DFT results

When an In atom (bonded to 6 O; 2.62 Å from the defect) at an O vacancy (charge 0; the missing O was bonded to 2 In, 1 Ga and 1 Zn; nearest metals Zn at 1.6 Å, Ga at 1.7 Å, In at 2.4 Å, In at 2.6 Å and In at 3.5 Å) in amorphous In-Ga-Zn oxide (In:Ga:Zn = 2:3:1) is calculated with r²SCAN (remark: not checked against measurements; a learned potential made the glass; with the core hole its sign may differ), the In 1s BE shift (initial state only) vs. mean In BE of the defect-free film is 0.74 eV and the initial-state In 1s core-level shift (CLS) from the same atom's binding energy in the pristine structure is 0.06 eV.
When an In atom (bonded to 6 O; 3.91 Å from the defect) at an O vacancy with one H 3.3 Å away (charge -1; as H on metal; the missing O was bonded to 3 In and 1 Zn; the metals nearest to the vacant site are In at 1.8 Å, In at 1.9 Å, In at 2.0 Å, In at 3.4 Å and In at 3.5 Å) in indium zinc oxide (amorphous, 2 In per 1 Zn) is calculated with r²SCAN (remark: not checked against measurements; a learned potential made the glass; metals trap two of the electrons, and in HSE06 such forms are almost never as stable as charge +1; without the cell's charged background, about 0.2 eV higher per unit of positive charge; with the core hole its sign may differ), the In 1s BE shift (initial state only) vs. mean In BE of the defect-free film is -0.24 eV and the initial-state In 1s core-level shift (CLS) from the same atom's binding energy in the pristine structure is -0.05 eV.
We ran r²SCAN on an In atom (bonded to 6 O; 3.62 Å from the defect) at an O vacancy holding one H (charge -1; as H on metal; the missing O was bonded to 2 In, 1 Ga and 1 Zn; nearest metals Ga at 1.9 Å, Zn at 2.1 Å, In at 2.2 Å, In at 2.4 Å and In at 3.6 Å) in amorphous 3:2:1 indium-gallium-zinc oxide (remark: not checked against measurements; a learned potential made the glass; it may ionize in a larger cell; metals trap two of the electrons, and in HSE06 such forms are almost never as stable as charge +1; without the cell's charged background, about 0.2 eV higher per unit of positive charge; with the core hole its sign may differ) and found that its In 1s BE shift (initial state only) vs. mean In BE of the defect-free film is -0.35 eV and its initial-state In 1s core-level shift (CLS) from the same atom's binding energy in the pristine structure is -0.03 eV.
We ran r²SCAN on an In atom (bonded to 5 O; to 6 O without the defect; 2.60 Å from the defect) at interstitial H (charge +1; as a hydroxyl; nearest metals Ga at 2.6 Å, In at 2.6 Å, In at 2.8 Å, In at 3.0 Å and In at 3.3 Å) in amorphous In-Ga-Zn oxide (In:Ga:Zn = 4:1:1) (remark: not checked against measurements; a learned potential made the glass; the structure isn't a minimum in HSE06; includes a lasting rearrangement of the glass; without the cell's charged background, about 0.2 eV higher per unit of positive charge; with the core hole its sign may differ) and found that its In 1s BE shift (initial state only) vs. mean In BE of the defect-free film is 0.01 eV and its initial-state In 1s core-level shift (CLS) from the same atom's binding energy in the pristine structure is 0.23 eV.
When an In atom (bonded to 6 O; to 5 O without the defect; 2.70 Å from the defect) at interstitial H (charge -1; as a hydroxyl; nearest metals Ga at 2.6 Å, In at 2.7 Å, In at 2.7 Å, Zn at 2.8 Å and Zn at 2.8 Å) in amorphous 3:1:2 indium-gallium-zinc oxide is calculated with r²SCAN (remark: not checked against measurements; a learned potential made the glass; metals trap two of the electrons, and in HSE06 such forms are almost never as stable as charge +1; includes a lasting rearrangement of the glass; without the cell's charged background, about 0.2 eV higher per unit of positive charge; with the core hole its sign may differ), the In 1s BE shift (initial state only) vs. mean In BE of the defect-free film is -0.24 eV and the initial-state In 1s core-level shift (CLS) from the same atom's binding energy in the pristine structure is -0.39 eV.
We ran r²SCAN on an In atom (bonded to 6 O; 3.22 Å from the defect) at an O vacancy holding two H (charge +2; as one H on metal and a hydroxyl; the missing O was bonded to 2 In and 2 Ga; nearest metals Ga at 1.9 Å, In at 2.2 Å, In at 2.3 Å, Ga at 3.3 Å and Ga at 3.5 Å) in indium gallium oxide (amorphous, 2 In per 1 Ga) (remark: not checked against measurements; a learned potential made the glass; without the cell's charged background, about 0.2 eV higher per unit of positive charge; with the core hole its sign may differ) and found that its In 1s BE shift (initial state only) vs. mean In BE of the defect-free film is -0.45 eV and its initial-state In 1s core-level shift (CLS) from the same atom's binding energy in the pristine structure is 0.01 eV.
When an In atom (with a share of the trapped electrons; neighbours O at 2.06, 2.08, 2.19 and 2.52 Å; nearest metal In at 2.77 Å; 2.0 Å from the defect) at an O vacancy holding one H (charge -1; as H on metal; the missing O was bonded to 4 In; nearest metals In at 1.9 Å, In at 2.0 Å, In at 2.3 Å, In at 2.9 Å and Zn at 3.7 Å) in indium zinc oxide (amorphous, 5 In per 1 Zn) is calculated with r²SCAN (remark: not checked against measurements; a learned potential made the glass; it may ionize in a larger cell; metals trap two of the electrons, and in HSE06 such forms are almost never as stable as charge +1; without the cell's charged background, about 0.2 eV higher per unit of positive charge; with the core hole its sign may differ), the In 1s BE shift (initial state only) vs. mean In BE of the defect-free film is 0.01 eV and the initial-state In 1s core-level shift (CLS) from the same atom's binding energy in the pristine structure is -0.08 eV.
When an In atom (bonded to 6 O; 3.43 Å from the defect) at interstitial H (charge -1; as H on metal; nearest metals Zn at 1.7 Å, Zn at 1.7 Å, Zn at 2.1 Å, In at 3.4 Å and Zn at 3.5 Å) in indium zinc oxide (amorphous, 1 In per 1 Zn) is calculated with r²SCAN (remark: not checked against measurements; a learned potential made the glass; usually not the lowest form at this charge; includes a lasting rearrangement of the glass; without the cell's charged background, about 0.2 eV higher per unit of positive charge; with the core hole its sign may differ), the In 1s BE shift (initial state only) vs. mean In BE of the defect-free film is -0.19 eV and the initial-state In 1s core-level shift (CLS) from the same atom's binding energy in the pristine structure is 0.22 eV.
When an In atom (bonded to 5 O and 1 H; to 6 O without the defect; 2.34 Å from the defect) at an O vacancy holding one H (charge -1; as H on metal; the missing O was bonded to 4 In; nearest metals In at 2.0 Å, In at 2.3 Å, In at 2.3 Å, In at 2.3 Å and In at 3.6 Å) in indium gallium oxide (amorphous, 3 In per 1 Ga) is calculated with r²SCAN (remark: not checked against measurements; a learned potential made the glass; it may ionize in a larger cell; metals trap two of the electrons, and in HSE06 such forms are almost never as stable as charge +1; without the cell's charged background, about 0.2 eV higher per unit of positive charge; with the core hole its sign may differ), the In 1s BE shift (initial state only) vs. mean In BE of the defect-free film is 0.40 eV and the initial-state In 1s core-level shift (CLS) from the same atom's binding energy in the pristine structure is 0.46 eV.
When an In atom (bonded to 4 O and 1 H; to 5 O without the defect; 1.98 Å from the defect) at an O vacancy holding one H (charge -1; as H on metal; the missing O was bonded to 1 In, 1 Ga and 1 Zn; nearest metals Ga at 1.7 Å, Zn at 1.7 Å, In at 2.4 Å, Ga at 2.6 Å and In at 2.9 Å) in amorphous-phase InGaZnO$_4$ is calculated with r²SCAN (remark: not checked against measurements; a learned potential made the glass; it may ionize in a larger cell; metals trap two of the electrons, and in HSE06 such forms are almost never as stable as charge +1; without the cell's charged background, about 0.2 eV higher per unit of positive charge; with the core hole its sign may differ), the In 1s BE shift (initial state only) vs. mean In BE of the defect-free film is 0.55 eV and the initial-state In 1s core-level shift (CLS) from the same atom's binding energy in the pristine structure is -0.18 eV.
When an In atom (with a share of the trapped electrons; neighbours O at 2.16, 2.19, 2.24, 2.28 and 2.30 Å; nearest metal In at 3.06 Å; 2.09 Å from the defect) at an O vacancy with one H 2.8 Å away (charge -1; as H on metal; the missing O was bonded to 4 In; the metals nearest to the vacant site are In at 1.8 Å, In at 2.1 Å, In at 2.1 Å, In at 2.6 Å and In at 3.7 Å) in amorphous-phase In$_2$O$_3$ is calculated with r²SCAN (remark: not checked against measurements; a learned potential made the glass; it may ionize in a larger cell; metals trap two of the electrons, and in HSE06 such forms are almost never as stable as charge +1; without the cell's charged background, about 0.2 eV higher per unit of positive charge; with the core hole its sign may differ), the In 1s BE shift (initial state only) vs. mean In BE of the defect-free film is 0.59 eV and the initial-state In 1s core-level shift (CLS) from the same atom's binding energy in the pristine structure is 0.33 eV.
We ran r²SCAN on an In atom (bonded to 5 O; 3.43 Å from the defect) at an O vacancy holding one H (charge -1; as H on metal; the missing O was bonded to 2 In and 1 Ga; nearest metals In at 2.0 Å, Ga at 2.2 Å, In at 2.3 Å, In at 3.4 Å and Ga at 3.6 Å) in amorphous 3:1:1 indium-gallium-zinc oxide (remark: not checked against measurements; a learned potential made the glass; metals trap two of the electrons, and in HSE06 such forms are almost never as stable as charge +1; without the cell's charged background, about 0.2 eV higher per unit of positive charge; with the core hole its sign may differ) and found that its In 1s BE shift (initial state only) vs. mean In BE of the defect-free film is 0.63 eV and its initial-state In 1s core-level shift (CLS) from the same atom's binding energy in the pristine structure is 0.32 eV.